{"formula": "B8 BeSe", "xc": "r2SCAN", "net magnetic moment [μB/atom]": 0.00}
{"formula": "Ba2SiH", "sg": "Pmn21, No. 31", "xc": "r2SCAN", "net magnetic moment [μB/atom]": 0.00}
{"formula": "Ti2B2N", "sg": "R-3m", "xc": "PBE", "net magnetic moment [μB/atom]": 0.00}
{"formula": "CeOs2B2", "sg": "Fddd, No. 70", "xc": "r2SCAN", "net magnetic moment [μB/atom]": 0.09}
{"formula": "CdAlCl4", "sg": "R-3", "xc": "r2SCAN+D4", "net magnetic moment [μB/atom]": 0.00}
{"formula": "Rb2CoCrO4", "sg": "I-4, No. 82", "xc": "PBE", "net magnetic moment [μB/atom]": 0.12}
{"formula": "LaBiO2Cl2", "sg": "P4/nmm, No. 129", "xc": "r2SCANh", "net magnetic moment [μB/atom]": 0.00}
{"formula": "NaCl-type ZrS", "xc": "r2SCAN+rVV10", "net magnetic moment [μB/atom]": 0.00}
{"formula": "Ca3CrSbO3", "sg": "P63/m, No. 176", "xc": "r2SCAN+rVV10", "net magnetic moment [μB/atom]": 0.00}
{"formula": "V2NiSb2", "sg": "P-6m2", "xc": "r2SCAN+rVV10", "net magnetic moment [μB/atom]": 0.00}
{"formula": "LaCoGe", "sg": "P4/nmm", "xc": "PBE", "net magnetic moment [μB/atom]": 0.14}
{"formula": "Pb3Zn3WO6(PO4)2", "sg": "P321, No. 150", "xc": "r2SCAN+rVV10", "net magnetic moment [μB/atom]": 0.00}
{"formula": "cubic perovskite KMnCl3", "xc": "r2SCAN+rVV10", "net magnetic moment [μB/atom]": 0.00}
{"formula": "CrSbTe", "sg": "P213", "xc": "PBE", "net magnetic moment [μB/atom]": 1.00}
{"formula": "RbIO3", "sg": "R3m, No. 160", "xc": "r2SCAN+rVV10", "net magnetic moment [μB/atom]": 0.00}
{"formula": "ZnAlF5", "sg": "Immm, No. 71", "xc": "r2SCAN0", "net magnetic moment [μB/atom]": 0.00}
{"formula": "MnGeN2", "sg": "Pna21", "xc": "r2SCAN", "net magnetic moment [μB/atom]": 0.00}
{"formula": "Rb2NiAs2", "sg": "Cmcm, No. 63", "xc": "r2SCAN", "net magnetic moment [μB/atom]": 0.11}
{"formula": "C2H2N3Cl", "sg": "P21, No. 4", "xc": "r2SCAN+D4", "net magnetic moment [μB/atom]": 0.00}
{"formula": "Ni3Sb2S2", "sg": "R-3c, No. 167", "xc": "r2SCAN", "net magnetic moment [μB/atom]": 0.00}
{"formula": "KGaS2", "sg": "I-42d, No. 122", "xc": "r2SCAN", "net magnetic moment [μB/atom]": 0.00}
{"formula": "Gd3InN", "sg": "Pm-3m, No. 221", "xc": "PBE", "net magnetic moment [μB/atom]": 0.00}
{"formula": "TlLuSn2S4", "sg": "Cmmm", "xc": "r2SCAN+rVV10", "net magnetic moment [μB/atom]": 0.00}
{"formula": "SrTiF6", "sg": "P-31c", "xc": "r2SCAN+U", "net magnetic moment [μB/atom]": 0.00}
{"formula": "Zr2Ge", "sg": "I4/mcm, No. 140", "xc": "r2SCAN", "net magnetic moment [μB/atom]": 0.00}
{"formula": "AgSc2SbTe2", "sg": "P3m1, No. 156", "xc": "PBE", "net magnetic moment [μB/atom]": 0.00}
{"formula": "Ti2CO", "sg": "C2/m, No. 12", "xc": "r2SCAN", "net magnetic moment [μB/atom]": 0.00}
{"formula": "ScAsO4", "sg": "Cmcm, No. 63", "xc": "r2SCAN", "net magnetic moment [μB/atom]": 0.00}
{"formula": "VPO3", "sg": "P-31c, No. 163", "xc": "r2SCAN+U", "net magnetic moment [μB/atom]": 0.60}
{"formula": "RbGd2AuO5", "sg": "P4/mbm, No. 127", "xc": "PBE", "net magnetic moment [μB/atom]": 0.00}
{"formula": "CsSnCl3", "sg": "R3c, No. 161", "xc": "r2SCAN+rVV10", "net magnetic moment [μB/atom]": 0.00}
{"formula": "Fe2V2O7", "sg": "C2/m, No. 12", "xc": "PBE", "net magnetic moment [μB/atom]": 0.73}